[PBE0-D3(BJ)] the gas-phase reaction PbH4 → PbH2 + H2 (remark: not checked against measurements): activation enthalpy at 298 K (one step) = 160.6 kJ/mol, activation entropy at 298 K and 1 bar (one step) = 22 J/(mol K)
[HSE06+rVV10 on r2SCAN+rVV10 geometries] one Ca atom on suspended graphene containing a single C vacancy (remark: the same calculation in r2SCAN+rVV10 missed its lab check): binding energy (at its deepest site, against the free atom, positive if bound) = 3.52 eV, energy relative to the free atom (at the transition state for passing through) = 2.79 eV, energy relative to an adatom on the pristine sheet (at its deepest site) = -2.62 eV, energy relative to an adatom on the pristine sheet (at the transition state for passing through) = 3.69 eV
[ωB97M-V//PBE0-D3(BJ)] gas-phase reaction NbF3 → NbF2 + F (remark: not checked against measurements; a ground state's spin is unsure): reaction enthalpy at 298 K = 554.7 kJ/mol
[ωB97X-D3(BJ)] gaseous PdF3⁻, singlet, anion of: palladium trifluoride: shortest Pd-F distance (center to ligand) = 1.925 Å, longest Pd-F distance (center to ligand) = 1.942 Å, smallest F-Pd-F angle = 96 degrees, largest F-Pd-F angle = 169 degrees
[CCSD(T)//ωB97X-D3(BJ)] dissociative electron attachment to gas-phase CrO2F2 yielding F⁻ and CrO2F (remark: not checked against measurements; some of this molecule's thresholds have a large triples correction; spin-contaminated): thermochemical threshold energy at 0 K = 1.41 eV
[rev-vdW-DF2] Ge(100)-(2×1) with the dangling bond of each dimer atom saturated by H, band of the rock of CH3 bonded to N (mixed with the antisymmetric deformation of CH3 bonded to N; the highest in wavenumber of 3 such; 3 modes per cell) at the reacting site after the step Ge-H* + Hf(NMe2)4 → Ge-Hf(NMe2)3* + HNMe2, slab model with a cell area of 1.3 nm² (remark: not checked against measurements; the product may have lower forms): infrared intensity (per cell, field normal to the surface) = 15 km/mol
[HSE06 + one-dimensional multiphonon theory] diamond cubic Si (space group Fd-3m), Y on Si's site, net spin 0 μB at charge +1 and 1 μB at charge 0 (remark: such values missed their lab check badly, and real capture can be far faster): direct multiphonon capture cross-section at 300 K (hole capture at charge 0) = 3.8e-15 cm², direct multiphonon capture cross-section at 150 K (hole capture at charge 0) = 7.3e-15 cm², direct multiphonon capture cross-section at 450 K (hole capture at charge 0) = 2.6e-15 cm², direct multiphonon capture coefficient at 300 K (hole capture at charge 0) = 6e-08 cm³/s, activation energy of the capture cross-section near 300 K (hole capture at charge 0) = -0.02 eV
[RPBE//rev-vdW-DF2] RuO4 adsorbed on Ru(0001) precovered with 5.9 NH per nm², 1.02 nm² cell (remark: the same calculation in rev-vdW-DF2 missed its lab check on clean surfaces; an adsorbed state may be short-lived): adsorption energy (negative if bound) = -1.92 eV
[r2SCAN] amorphous In-Zn oxide (In:Zn = 1:3), O atom (bonded to 3 Zn; 3.81 Å from the defect) at interstitial H (charge -1; as H on metal; nearest metals Zn at 1.7 Å, In at 1.9 Å, Zn at 2.6 Å, Zn at 2.8 Å and Zn at 3.2 Å) (remark: not checked against measurements; a learned potential made the glass; usually not the lowest form at this charge; without the cell's charged background, about 0.2 eV higher per unit of positive charge; with the core hole its sign may differ): initial-state O 1s binding-energy shift (relative to its element's mean in the defect-free film) = -0.63 eV, initial-state O 1s binding-energy shift (relative to the same atom without the defect) = -0.13 eV
[r2SCAN+rVV10] Y-doped tetragonal (P42/nmc) ZrO2 with Y on 6.25% of cation sites and compensating vacancies on 1.56% of O sites, in-plane lattice fixed to the polar phase's (111) plane at +1% biaxial strain, most stable orientation of this phase, one Zr30Y2O63 special quasirandom structure (remark: this method missed its lab check): energy relative to the polar Pca21 film = -1.4 meV per formula unit
[one-shot HSE06 on r2SCAN+rVV10 orbitals and geometries] slab model of the orthorhombic Pca21 Hf0.5Zr0.5O2 (111) surface (free-standing, 5 cation layers), polar axis c, Hf and Zr in alternate planes, with 1 × (O replaced by N on the positive face and H⁺ added on the negative face) per 45 Å² cell (remark: not checked against measurements; sensitive to the arrangement of H): change in ionisation energy from the bare film (from the bulk band edge, mean of both faces) = -0.54 eV
[binary-encounter-Bethe (BEB) theory on Hartree-Fock orbitals with an ωB97M-V threshold] gaseous ScCp3, name: tris(cyclopentadienyl)scandium (remark: not checked against measurements; Hartree-Fock's electronic state may differ from DFT's): peak total electron-impact ionization cross section = 36.1 Å², electron energy at the peak of the ionization cross section = 72 eV
[r2SCAN] wurtzite Al0.75Sc0.25N doped with 8.33% In on the cation sites, zero external stress, random alloy modelled by one Al32Sc12In4N48 SQS (remark: the same calculation in r2SCAN+rVV10 missed its lab check): electromechanical coupling kt² = 12.8 %
[r2SCAN with spin–orbit coupling] Zr2SnC MAX phase, geometry optimized at the r²SCAN level: ballistic conductance per area (across the (0001) plane) = 0.327 ×10¹⁵ S/m², ballistic conductance per area (across the (10-10) plane) = 0.549 ×10¹⁵ S/m², ballistic conductance per area (across the (11-20) plane) = 0.553 ×10¹⁵ S/m², ballistic conductance per area (across the (10-11) plane) = 0.548 ×10¹⁵ S/m²
[r2SCAN+rVV10] substitutional Ta on the Mo site of freestanding single-layer Janus MoSSe (2H phase): most stable charge with Fermi level in mid gap = -1 e
[harmonic transition-state theory on r2SCAN+rVV10//rev-vdW-DF2] the reaction Mo(acac)* + O* → Mo(CH3C(O)CHC(CH2)O)* + OH* on Mo(111), acac: acetylacetonate (remark: the same calculation in rev-vdW-DF2 missed its lab check on barriers): log10 of the forward rate constant in s⁻¹ (200 °C, per site at unit coverages) = 4.8, log10 of the forward rate constant in s⁻¹ (300 °C, per site at unit coverages) = 6.1, log10 of the forward rate constant in s⁻¹ (400 °C, per site at unit coverages) = 7.0, log10 of the backward rate constant in s⁻¹ (300 °C, per site at unit coverages) = 5.4
[r2SCAN] InGaZnO4 (amorphous, low density, 4.75 g/cm³), O atom (bonded to 2 In and 2 Zn; 3.35 Å from the defect) at interstitial H (charge -1; as a hydroxyl; nearest metals In at 2.5 Å, Zn at 2.5 Å, In at 2.8 Å, Ga at 2.9 Å and In at 3.0 Å) (remark: such values missed their lab check; a learned potential made the glass; metals trap two of the electrons, and in HSE06 such forms are almost never as stable as charge +1): quadrupole coupling C_Q of ¹⁷O = -1.83 MHz, field-gradient asymmetry η = 0.34
[ωB97X-D3(BJ)] gaseous ZrF4(C2H4)⁻, doublet, anion of: (ethylene)tetrafluorozirconium: shortest Zr-F distance (center to ligand) = 1.972 Å, longest Zr-F distance (center to ligand) = 1.990 Å, Zr-C distance (center to ligand) = 2.439 Å, smallest C2H4-Zr-F angle = 84 degrees, largest C2H4-Zr-F angle = 123 degrees, smallest F-Zr-F angle = 93 degrees
[a collision-limit estimate on CCSD(T)//PBE0-D3(BJ)] the gas-phase reaction AlMe2(OiPr) → AlMe(OiPr) + Me (remark: not checked against measurements): log10 of an upper bound on the high-pressure rate constant in s⁻¹ (200 °C) = -20.0, log10 of an upper bound on the high-pressure rate constant in s⁻¹ (300 °C) = -13.3, log10 of an upper bound on the high-pressure rate constant in s⁻¹ (400 °C) = -8.7
[optB86b-vdW on r2SCAN geometries] Nb (space group Im-3m), substitutional silicon impurity (Si_Nb) (remark: not checked against measurements): solution energy (against bulk Si) = -1.06 eV
[transition-state theory on rev-vdW-DF2//r2SCAN+rVV10] Cu2O(100) with 5.6 bridging OH/nm² (model of native copper oxide), reaction O-H* + Hf(NMe2)4 → O-Hf(NMe2)3* + HNMe2 (Hf(NMe2)4 = tetrakis(dimethylamido)hafnium) at a full inhibitor layer of 3-hexyne (bound by hexyne + H* → C6H11*; 2.8 per nm²), at a gas pressure of 10 Pa, in a 1.43 nm² simulation cell (remark: not checked against measurements; with estimated vibrations): log10 of the net rate per site in s⁻¹, ignoring competing reactions (150 °C) = -26.0, log10 of the net rate per site in s⁻¹, ignoring competing reactions (250 °C) = -22.0, log10 of the net rate per site in s⁻¹, ignoring competing reactions (350 °C) = -19.3
[ωB97M-V//ωB97X-D3(BJ)] gaseous Mo(O)H2, name: dihydridooxomolybdenum (remark: not checked against measurements): vertical ionization energy = 9.46 eV, adiabatic ionization energy = 8.33 eV, vertical electron affinity = 1.34 eV
[r2SCAN molecular dynamics] bare Si0.5Ge0.5(100), with buckled dimers (p(2×2)), one impact of a neutral 50 eV Ar atom, incident at 75° from the normal, on a line that passes 1.98 Å from Ge at the top and 1.95 Å from Si 0.9 Å below the top, slab at 0 K, depths below the host's highest atom, negative above it (remark: one trajectory, not a mean): kinetic energy of the slab (at 0.8 fs) = 0.00 eV, kinetic energy of the slab (at 5 fs) = 0.00 eV, kinetic energy of the slab (at 9.2 fs) = 0.00 eV, kinetic energy of the slab (at 13.4 fs) = 0.01 eV, kinetic energy of the slab (at 17.7 fs) = 0.07 eV, kinetic energy of the slab (at 22 fs) = 0.27 eV
[PBE0-D3(BJ)//ωB97X-D3(BJ)] gaseous SnOI2, name: diiodooxotin (remark: not checked against measurements; probably a little low, as the bonds to iodine come out too short): vertical electron affinity = 1.79 eV, anion vertical detachment energy = 3.69 eV